crystal, case, functional, remark, quadrupole coupling C_Q of ¹¹⁵In [MHz]
amorphous InGaZnO4 generated with a cooling rate of 270 K/ps, "In atom (bonded to 6 O; 3.93 Å from the defect) at an O vacancy holding two H (charge 0; as two H on metals; the missing O was bonded to 2 In and 2 Ga; nearest metals Ga at 1.8 Å, In at 2.1 Å, Ga at 2.4 Å, In at 2.5 Å and In at 3.6 Å)", LAK on r2SCAN geometries, "such values missed their lab check, which had only other elements; a learned potential made the glass", 242